TPSS gives hexagonal ordered Sn0.5Ge0.5 (P-6m2, #187) a density of states within about 0.4 eV of the Fermi energy of 0.092 states/eV per atom. LDA gives monoclinic Al2P (C2/m, #12) a density of states within about 0.4 eV of the Fermi energy of 0.396 states/eV per atom. r2SCAN gives HfInN2 (P4/mmm) a density of states within about 0.4 eV of the Fermi energy of 0.269 states/eV per atom, a G_VRH of 85.78 GPa, an aggregate Young's modulus Y (VRH) of 226.2 GPa, a highest Γ-point phonon frequency of the simulation cell of 505.9 cm⁻¹, a HfN–InN mixing energy (Fm-3m endmembers as reference) of 200.3 meV/atom and a VRH Poisson's ratio of 0.319. PBEsol gives orthorhombic Cd3Pd3Zn2 (Immm, #71) a density of states within about 0.4 eV of the Fermi energy of 0.272 states/eV per atom, a G_VRH of 42.82 GPa, an aggregate Young's modulus Y (VRH) of 115.4 GPa, a highest Γ-point phonon frequency of the simulation cell of 192.2 cm⁻¹, a VRH Poisson's ratio of 0.347 and a vL (polycrystal) of 4.219 km/s.